Computed values

compound & case & method & remark & segregation energy from its most stable site in bulk Cu (negative if bound) (most stable site) [eV] \\
\hline
N-decorated Σ5(001) twist GB in fcc-Cu & 1.56 solute atoms per nm² & RPBE & the same calculation in r2SCAN missed its lab check & -0.47 \\